Calculated properties

## reaction 3 Rh(acac)(CO)2(g) + 2 Si2H6(g) → Rh3Si4(s) + 3 CH3CCH(g) + 3 CH2CO(g) + 6 CO(g) + 9/2 H2(g) + 3 H2O(g), acac: acetylacetonate
CCSD(T) with measured sublimation enthalpies and rev-vdW-DF2's formation energy of the solid results
heat of reaction at 298 K (ΔH): 3.52 eV

## ligand redistribution IrF6(g) + SiCl4(g) → IrClF5(g) + SiCl3F(g)
PBE0-D3(BJ)//ωB97X-D3(BJ) results
remark: not checked against measurements; strong spin-orbit coupling is left out
transition-state enthalpy at 298 K (relative to the separated reactants, quartet path, step 1 of 2): 100.7 kJ/mol

## 4H-SiC (space group P63mc), Te on C's site, 4H polytype, quasi-cubic (k) C site, charge +2, no free-carrier scattering, averaged over directions
PBEsol (partly with r²SCAN force constants) + T-matrix and Boltzmann transport results
remark: the same calculation in r2SCAN missed its lab check on dopants that give free carriers; the defect's scattering is probably a little low; from a small supercell, whose images affect the defect strongly
n_defect for a 10% reduction in κL at 300 K: 1e+18 cm^-3
n_defect for a 50% reduction in κL at 300 K: 3e+19 cm^-3

## Nd-substituted polar orthorhombic HfO2 with Nd on 6.25% of cation sites and 1.56% of the O sites vacant to compensate it, (111)-oriented film at +2% biaxial strain, single Hf30Nd2O63 special quasirandom structure
GGA-PBEsol results
remark: not checked against measurements
lattice constant a: 5.296 Å
cell parameter b: 5.086 Å
c lattice parameter: 5.112 Å

## ordered Hf0.5Zr0.5O2 (space group Pc, No. 7), Al_Hf, polar orthorhombic phase, Hf and Zr in alternate (001) planes, charge 0, spin 1/2, about C1 symmetry, nucleus: O with 1 Al at 1.97 Å, 1 Hf at 2.04 Å and 1 Zr at 2.17 Å, 2.46 Å from the atom with the most spin
PBEsol on HSE06 geometries results
remark: a lower, rearranged state exists
¹⁷O isotropic hyperfine coupling constant: -16.4 MHz
anisotropic ¹⁷O hyperfine coupling constant b (A∥ = a + 2b): -27.3 MHz
quadrupolar coupling constant χ of oxygen-17: -1.92 MHz
net spin within the atom's Voronoi cell: 0.175 electrons

## a-InGaZnO (In:Ga:Zn = 5:1:3), O atom (bonded to 3 In and 1 Zn; 3.28 Å from the defect) at interstitial H (charge +1; as a hydroxyl; nearest metals In at 2.3 Å, In at 2.5 Å, In at 2.6 Å, Ga at 2.6 Å and In at 3.2 Å)
r²SCAN results
remark: not checked against measurements; a learned potential made the glass; without the cell's charged background, about 0.2 eV higher per unit of positive charge; with the core hole its sign may differ
ΔEB(O 1s, initial state) with respect to the pristine-film O average: 0.21 eV
change in the atom's initial-state O 1s binding energy on introducing the defect: 0.12 eV

## CuAu-ordered Ga0.5Al0.5As, Sb_Ga, alloy with an ordered atomic arrangement
HSE results
luminescence band width at 300 K for capture of an electron by the defect with charge +2: 0.26 eV

## amorphous HfO2 with 6.7 OH per nm², surface Hf atom (bonded to 6 O, and to O of the adsorbate; 3.3 Å below the adsorbate-free surface's top heavy atom) beside intact adsorbed benzaldehyde, coverage 0.84 per nm²
PBEsol ΔSCF on r²SCAN+rVV10 geometries results
remark: its lab check passed, but had no case like this; one small patch, and a learned potential made the glass; less sure for a transition metal in a compound
Hf 4f7/2 core-level shift with respect to the substrate line: 0.25 eV

## gaseous WFCl4, name: tetrachlorofluorotungsten
ωB97X-D3(BJ) results
max. bond angle Cl-W-F: 125 degrees

## gaseous SiMeI3⁺, doublet, rearranged, cation of: triiodo(methyl)silane
ωB97X-D3(BJ) results
zero-point vibrational energy: 1.101 eV
minimum harmonic frequency ω_min: 67 cm^-1
maximum harmonic vibrational wavenumber: 3172 cm^-1

## amorphous InGaZnO4 of low density (5.24 g/cm³), Ga atom (bonded to 5 O; 3.64 Å from the defect) at interstitial H (charge -1; as H on metal; nearest metals Ga at 1.5 Å, Zn at 2.7 Å, Ga at 2.8 Å, Ga at 3.0 Å and In at 3.0 Å)
LAK on r²SCAN geometries results
remark: such values missed their lab check; a learned potential made the glass; usually not the lowest form at this charge
gallium-71 quadrupolar coupling C_Q: -23.3 MHz

## a-GaZnO (Ga:Zn = 1:2), O atom (bonded to 1 Ga and 2 Zn; 2.90 Å from the defect) at an O vacancy holding one H (charge -1; as H on metal; the missing O was bonded to 2 Ga and 1 Zn; nearest metals Ga at 1.6 Å, Ga at 1.7 Å, Zn at 2.1 Å, Zn at 2.6 Å and Zn at 3.5 Å)
r²SCAN results
remark: such values missed their lab check; a learned potential made the glass; metals trap two of the electrons, and in HSE06 such forms are almost never as stable as charge +1
nuclear quadrupole coupling constant C_Q of ¹⁷O: 4.60 MHz
electric-field-gradient (EFG) asymmetry η: 0.45

## B3 Os2 (space group P63/mmc, No. 194), r²SCAN geometry
HSE results
ρλ along the a axis at constant λ: 13.8 ×10⁻¹⁶ Ω m²
ρ₀λ product along c (constant mean free path approximation): 22.8 ×10⁻¹⁶ Ω m²
resistivity × mean free path (constant MFP, based on direction-averaged conductivity): 15.9 ×10⁻¹⁶ Ω m²

## gas-phase reaction CH3C(CH2)NC(CH3)NCCH2 → CH3C(CH2)NCCH2 + CH2CNH
RPBE//PBE0-D3(BJ) results
remark: not checked against measurements
enthalpy of reaction at 298 K: 82.9 kJ mol⁻¹

## Al(N(CH3)2)I2 adsorbed on Al-terminated γ-TiAl(110)
optB88-vdW//rev-vdW-DF2 results
remark: the same calculation in rev-vdW-DF2 missed its lab check on binding energies; some starts fell apart, so it may be short-lived
adsorption free energy in the harmonic approximation at 200 °C and 10 Pa: -1.13 eV
adsorption free energy in the harmonic approximation at 300 °C and 10 Pa: -0.83 eV
adsorption free energy in the harmonic approximation at 400 °C and 10 Pa: -0.53 eV

## bare RuAl(110) surface, Br atom (in Br3Ti; bonded to Ti, and to Ru of the surface; one of 3 alike) of reacted TiBr4 (split into Br3Ti (on Al and Ru) and Br (on Ru)), areal coverage of 1.00 per square nanometer
r²SCAN on r²SCAN+rVV10 geometries results
remark: other products may be lower
ground-state Bader charge of Br: -0.54 e
final-state partial charge on Br from Bader analysis, including the charge of the core hole: -0.01 e
number of electrons gained by the adsorbate on core-hole formation from Bader analysis, which overestimates the charge transfer: 0.66
highest minus lowest initial-state Br 3d5/2 core-level shift (CLS) among like atoms: 0.30 eV